- MnFe3Si4 (R3), double counting: fixed, bands: r2scan, kelvin: 600: r2SCAN+DMFT at 600 K with a fixed double counting relative resistivity variation (assumed scattering rate 1/τ → 0.1/τ) 55 %
- Fe3GeMg2N8Si2 (P1): r2SCAN+DMFT at 600 K with a fixed double counting relative resistivity variation (assumed scattering rate 1/τ → 0.1/τ) 29 %, electronic thermal conductivity κ_e in the paramagnetic state at 600 K from DMFT 0.7 W/(m K)
- La4O19Rh6 (I23), double counting: following, bands: r2scan, kelvin: 600: r2SCAN+DMFT at 600 K relative resistivity variation (assumed scattering rate 1/τ → 0.1/τ) 38 %, electronic thermal conductivity κ_e in the paramagnetic state at 600 K from DMFT 2.2 W/(m K)
- Cr6GaGe5Tm (Pm), u: 6.2, j: 0.76, double counting: fixed, bands: r2scan, kelvin: 600: r2SCAN+DMFT at 600 K with U = 6.2 eV, J = 0.76 eV and a fixed double counting relative resistivity variation (assumed scattering rate 1/τ → 0.1/τ) 24 %, electronic thermal conductivity κ_e in the paramagnetic state at 600 K from DMFT 9.0 W/(m K)
- FeMn3 (Pm-3n), double counting: fixed, bands: r2scan, kelvin: 600: r2SCAN+DMFT at 600 K with a fixed double counting relative resistivity variation (assumed scattering rate 1/τ → 0.1/τ) 3 %, paramagnetic PF (DMFT, 600 K) 0.3 μW/(cm K²), electronic thermal conductivity κ_e in the paramagnetic state at 600 K from DMFT 13.9 W/(m K)
- Ti6Fe7 (R-3), double counting: fixed, bands: r2scan, kelvin: 600: r2SCAN+DMFT at 600 K with a fixed double counting relative resistivity variation (assumed scattering rate 1/τ → 0.1/τ) 55 %
- Li3Mn3Sb2 (Cm), double counting: fixed, bands: r2scan, kelvin: 600: r2SCAN+DMFT at 600 K with a fixed double counting relative resistivity variation (assumed scattering rate 1/τ → 0.1/τ) 0.00 %, paramagnetic PF (DMFT, 600 K) 0.4 μW/(cm K²), electronic thermal conductivity κ_e in the paramagnetic state at 600 K from DMFT 3.5 W/(m K)
- Fe5O8 (R-3m), double counting: following, bands: pbesol, kelvin: 600: PBEsol+DMFT at 600 K relative resistivity variation (assumed scattering rate 1/τ → 0.1/τ) 21 %, paramagnetic PF (DMFT, 600 K) 0.9 μW/(cm K²), electronic thermal conductivity κ_e in the paramagnetic state at 600 K from DMFT 0.9 W/(m K)